Task: estimate the DFT-PBEsol result for NaZn2BO3F2 (C2) (at 5 GPa).
Answer: enthalpy relative to the R32 phase -65.66 meV atom⁻¹